1. LaCo2Ge2 [I4/mmm]: r²SCAN total magnetic moment per atom 0.00 μB per atom
2. Nd2Fe15Co2 [R-3m]: r²SCAN (remark: 4f moments left out) total magnetic moment per atom 2.21 μB per atom
3. LaSc3Se6 [P2_1/m]: r²SCAN total magnetic moment per atom 0.00 μB per atom
4. Pb3CdSe4 [R-3m]: vdW-DF3-opt2 total magnetic moment per atom 0.00 μB per atom
5. TlSn4S8 [C2/m]: r2SCAN+rVV10 total magnetic moment per atom 0.00 μB per atom
6. Mg4In5Ga [P-1]: r²SCAN total magnetic moment per atom 0.00 μB per atom
7. Rh2NbGa [Fm-3m]: r²SCAN total magnetic moment per atom 0.28 μB per atom
8. Ta4FeGa [P3m1]: r²SCAN total magnetic moment per atom 0.00 μB per atom
9. La3AlGe3 [Imm2]: r²SCAN (remark: the magnetic order is undecided) total magnetic moment per atom 0.14 μB per atom
10. CoTi2Te4 [C2/m]: r²SCAN total magnetic moment per atom 0.43 μB per atom
11. Nd3AgGeSe7 [P63]: r²SCAN (remark: 4f moments left out) total magnetic moment per atom 0.00 μB per atom
12. Cu3Au-type Pt3Sn: MS2 total magnetic moment per atom 0.00 μB per atom
13. ErFe2B2 [I4/mmm]: r²SCAN (remark: 4f moments left out) total magnetic moment per atom 0.64 μB per atom
14. RbAg2In9 [I4_1/amd]: r²SCAN total magnetic moment per atom 0.00 μB per atom
15. MnPtAl [P-62m]: r²SCAN total magnetic moment per atom 1.32 μB per atom
16. La5Te4Br [R-3m]: r2SCAN+rVV10 total magnetic moment per atom 0.00 μB per atom